{"formula": "RuCp2 adsorbed on Si(111), with one Cl on each top Si atom", "case": "coverage 0.87 per nm², intact", "xc": "r2SCAN+rVV10", "remark": "the gap nearly closes, so it's sensitive to the cell and method", "slab deformation energy [eV]": 0.00, "energy cost of distorting the adsorbate from its free geometry to its adsorbed geometry [eV]": 0.00, "E_int between the deformed adsorbate and surface [eV]": -0.45, "ΔE_c,nl on adsorption (nonlocal dispersion term) [eV]": -0.34}
{"formula": "atomic N adsorbed on bare Mo(110)", "case": "coverage 0.89 per nm²", "xc": "r2SCAN+rVV10", "slab deformation energy [eV]": 0.18, "E_int between the deformed adsorbate and surface [eV]": -6.93, "ΔE_c,nl on adsorption (nonlocal dispersion term) [eV]": -0.10, "ΔZPVE upon adsorption [eV]": 0.08, "highest harmonic wavenumber of the adsorbate [cm^-1]": 565}